compound, theory, bulk modulus [GPa], lab value
2H-carborundum, Tersoff (force field), 224, "SiC (β (cubic), F-43m): bulk modulus = 224 GPa"